{"compound": "Fr2TlAlF6", "space_group": "Fm-3m", "system": "(110) surface, 9.6 Å film", "method": "r2SCAN+D3(BJ)", "electron affinity [eV]": 2.04}
{"compound": "Y3Au2Zn3", "system": "(010) thin film, about 10 Å thick (on the ordered crystal's own axes)", "method": "BEEF-vdW", "calculated band gap [eV]": 0.00}
{"compound": "BeZnS2", "space_group": "#31", "method": "HSE12s", "calculated band gap [eV]": 3.92}
{"compound": "PbSn4S5", "space_group": "#79", "method": "MACE-MPA-0 (machine-learned potential)", "remark": "without LO-TO splitting", "top optical phonon [cm-1]": 206}
{"compound": "Co3NiSiGe", "space_group": "#31", "method": "MACE-MPA-0 (machine-learned potential)", "lowest optical phonon at the zone centre (negative if imaginary) [cm⁻¹]": 109.9}
{"compound": "Rb3MgH5", "space_group": "#140", "method": "DFT-LDA", "calculated widest gap near the Fermi level [eV]": 2.693, "calculated gap between filled and empty levels [eV]": 2.693}
{"compound": "SrZn2AlGe", "space_group": "#5", "method": "r2SCAN meta-GGA", "density of states within about 0.4 eV of the Fermi level [states/eV per atom]": 0.207}
{"compound": "La3Ga3Ge", "space_group": "#44", "system": "(010) face, 4.4 Å film", "method": "DFT (PBEsol)", "work function [eV]": 3.18}
{"compound": "In8GaSn6", "space_group": "#148", "method": "r2SCAN meta-GGA", "remark": "doubtful: it relaxed to a cell whose proportions differ from the given one's by over 8%", "energy of formation [eV/atom]": 0.11}
{"compound": "MoReS2Te2", "space_group": "#44", "system": "(110) face, 15.0 Å film", "method": "DFT-LDA", "remark": "doubtful: it includes the strain energy of another functional's geometry", "surface energy [J/m2]": 0.70}
{"compound": "Ni2Se3S", "system": "neutral Ni-on-Se antisite (site 3 of 3) in a sheet, 36-atom cell", "method": "r2SCAN meta-GGA", "height between the outermost atoms [Å]": 2.990, "mean outward shift of the defect site's first shell of neighbours [Å]": 0.351, "largest shift of a host atom [Å]": 0.353}
{"compound": "LaAu2ZnAl2", "space_group": "P-3m1", "system": "(11-20) surface, 4.4 Å film", "method": "r2SCAN meta-GGA", "work function [eV]": 4.19}